Calculations on Fe$_5$Pt$_3$Ni$_4$ in Pm with GGA-PBEsol yield a net magnetic moment of 1.42 μB per atom.
As measured, unstrained Fe0.5Ni0.5 (alloy, Fm-3m) has an ordered moment of 2.6 μB (for Fe, neutron diffraction and magnetometry). Calculations on tetrataenite (NiFe) (+1% biaxial strain in the (110) plane) with GGA-PBEsol yield a density of states within about 0.2 eV of the Fermi level of 0.632 states/eV per atom, a mean Fermi velocity of 4.533 10⁵ m/s, a spin polarisation near the Fermi level of -27.77 %, a largest spin moment on one atom of 2.533 μB, an energy relative to the unstrained cell of 1.550 meV/atom and a mean in-plane stress, positive in tension of 2.240 GPa.
Experimentally, SnO2 (P42/mnm) has a band gap of 3.7 eV (rutile, 0 K). With GW (G0W0@PBE), we obtain for cassiterite (tin dioxide) a calculated band gap of 2.32 eV.
Calculations on CuNi$_4$FeS$_8$ in F$\bar{4}$3m (-1% uniaxial strain along [111]) with GGA-PBEsol yield a lattice constant a of 9.321 Å, a density of 5.009 g/cm³, a mean distance to the nearest neighbour of 2.179 Å, a shortest distance from Ni to its first shell of neighbours of 2.240 Å, a longest distance from Ni to its first shell of neighbours of 2.270 Å and a mean transverse strain of 0.350 %.
Calculations on Zn$_5$Se$_2$Te$_3$ in R3m (-2.4% biaxial strain in the (0001) plane) with GGA-PBEsol yield an energy relative to the unstrained cell of 11.15 meV/atom and a mean in-plane stress, positive in tension of -2.882 GPa.
Calculations on MnIn$_4$ in Im$\bar{3}$m with GGA-PBE yield a volume of 24.2 Å³ per atom.
With AM05, we obtain for GaAlAs$_2$ in P$\bar{4}$m2 a bulk modulus of 70 GPa.
Calculations on MgIn$_2$SiO$_6$ in P$\bar{6}$m2 with HSE yield a calculated band gap of 1.49 eV.